Calculations on the band of the C-H stretch of CH2 bonded to C and N (the highest in wavenumber of 4 such; one mode per cell) at the reacting site after the step Si-H* + Hf(NEt2)4 → Si-Hf(NEt2)3* + HNEt2 on H-terminated Si(100)-(2×1) (one H per dimer atom) (1.2 nm² surface cell) with GGA-PBEsol (remark: not checked against measurements; the product may have lower forms; rough, from few k-points) yield an I$_{IR}$ per cell (in-plane, x + y) of 5.2 km/mol.

Calculations on a shorted metal/Al$_{0.67}$Sc$_{0.33}$N/metal structure ((0001)-oriented wurtzite film, Ru(0001) electrodes) (ordered-alloy slab of 10 cation planes, minority cations forming zigzag chains, hcp Ru strained to be commensurate with the slab, abrupt single-domain approximation) with PBEsol with a finer k-mesh on r2SCAN+rVV10 geometries (remark: the same calculation in HSE06 missed its lab check) yield an n-type SBH (polarization away from the interface) of 1.16 eV, an n-type Schottky barrier with polarisation pointing towards the interface of 1.44 eV, a hole barrier Φ$_{h}$ at the interface with negative bound polarization charge of 1.68 eV and a p-type SBH (polarization into the interface) of 1.40 eV.